Crystal & System & Functional & Remark & Result \\
\hline
gaseous Si3H8 & name: trisilane & CCSD(T)//ωB97X-D3(BJ) & not checked against measurements; the ion is at best metastable & adiabatic EA -0.18 eV; vertical detachment energy of the anion 0.81 eV \\
gaseous Ru(MeCp)(dmpd) & name: (2,4-dimethylpentadienyl)(methylcyclopentadienyl)ruthenium & ωB97M-V//ωB97X-D3(BJ) & not checked against measurements; the ion is at best metastable & AEA (anion rearranges) -0.56 eV; VDE of the rearranged anion 1.07 eV \\